Computed values

When Sr3ZnS4 (P4/mmm) is calculated with mBEEF, the electron effective mass m* is 0.33 mₑ.
When C20H8Se2 (#14) is calculated with HSE06+D3 (remark: doubtful), the electron effective mass m* is 6.28 mₑ.
When C6H10S2 (P21/c) (+1.5% biaxial strain in the (001) plane, other dimensions held) is calculated with rVV10 (remark: doubtful), the electron effective mass m* is 0.85 mₑ.
When orthorhombic perovskite potassium metaniobate (at 10 GPa) is calculated with r2SCAN, the electron effective mass m* is 0.45 mₑ.
When Mg3Cd2HgSe6 (#156) (at 8 GPa) is calculated with r2SCAN, the electron effective mass m* is 0.15 mₑ.
When In2GaAlO6 (#8) (+1% biaxial strain in the (010) plane, other dimensions held) is calculated with r2SCAN, the electron effective mass m* is 0.26 mₑ.
When C2H6Mg (#14) is calculated with rVV10, the electron effective mass m* is 0.47 mₑ.
When Pb2Zn3Se5 (#160) (at 3 GPa) is calculated with r2SCAN, the electron effective mass m* is 0.72 mₑ.
We ran r2SCAN on NaLa2TaO6 (#14) (+1.6% biaxial strain in the (100) plane) (remark: doubtful) and found that its electron effective mass m* is 1.51 mₑ.
When silicon(IV) chloride (#217) (at 1.5 GPa) is calculated with LDA, the electron effective mass m* is 0.73 mₑ.
When alpha-perfluoromethane (#15) (at 3 GPa) is calculated with r2SCAN+D3(BJ), the electron effective mass m* is 0.65 mₑ.
We ran r2SCAN on Ga4Al3P6As (R3m) (+1% biaxial strain in the (10-10) plane, other dimensions held) (remark: doubtful) and found that its electron effective mass m* is 0.38 mₑ.
When ZnSnO3 (I4/mcm) is calculated with PBEsol, the electron effective mass m* is 0.13 mₑ.
We ran PBEsol on BeLi2F4 (#121) and found that its electron effective mass m* is 0.74 mₑ.
When SBN50 (#10) is calculated with BEEF-vdW, the electron effective mass m* is 0.86 mₑ.
When C4H4N8 (P21/c) is calculated with HISS, the electron effective mass m* is 1.54 mₑ.